{"compound": "isolated neutral Ni–Cd atom pair", "system": "lowest-energy state found, with respect to the isolated atoms", "method": "scalar-relativistic ωB97M-V", "remark": "not checked against measurements", "V(r = 1.3 Å) [eV]": 39.71, "V(r = 1.4 Å) [eV]": 25.51, "V(r = 1.5 Å) [eV]": 16.41, "V(r = 1.6 Å) [eV]": 10.55, "V(r = 1.8 Å) [eV]": 4.202, "V(r = 2 Å) [eV]": 1.241}
{"compound": "the gas-phase dissociative ionization e⁻ + Ga(O2CH)2 → Ga(O2CH)⁺ + O2CH + 2 e⁻", "method": "CCSD(T)//ωB97X-D3(BJ)", "remark": "not checked against measurements", "thermochemical onset at 0 K [eV]": 11.84}
{"compound": "pristine Ru(0001)", "system": "reaction RuCpEt(CO)2 → Ru(C5H5)Et(CO)* + CO* (RuCpEt(CO)2 = dicarbonyl(cyclopentadienyl)(ethyl)ruthenium) at a full inhibitor layer of aniline (bound by aniline → C6H6N* + ½ H2; 1.9 per nm²), less one molecule per cell,, cell footprint 1.57 nm²", "method": "optB88-vdW//r²SCAN+rVV10", "remark": "not checked against measurements", "transition-state energy relative to the separated reactants [eV]": -2.52, "activation barrier relative to the adsorbed state [eV]": 0.14, "transition-state destabilization by the inhibitor (positive if raised), inhibited minus uninhibited surface at their respective best sites [eV]": 0.04, "adsorbed-product state energy with respect to the isolated reactants [eV]": -3.05}
{"compound": "SiOCH, modeled as methylated amorphous SiO2 with 2.8 Si-CH3 and 1.4 OH per nm²", "system": "reaction toluidine → C7H8N* + H* (by N-H scission, opening one of the surface's Si-O bonds; toluidine = p-toluidine), cell footprint 1.45 nm²", "method": "ωB97M-V//r²SCAN+rVV10", "remark": "r2SCAN+rVV10 missed its lab check on barriers; one patch of a glass that a learned potential made; the slab may have a lower form", "activation barrier relative to the adsorbed state [eV]": 1.91, "transition-state energy relative to the separated reactants [eV]": 0.81}